{"formula": "elemental silicon", "case": "Cd substitutional, charge +1, spin 3/2, about Td symmetry, nucleus: Si with 4 Si at 2.35 to 2.36 Å, 9.73 Å from the atom with the most spin, mean of 12 alike", "xc": "DD-PBE0 on HSE06 geometries", "remark": "the isotropic part lacks core polarization", "isotropic HFCC of ²⁹Si [MHz]": -0.27, "²⁹Si anisotropic HFCC A_aniso (A∥ = A_iso + 2A_aniso) [MHz]": -0.51}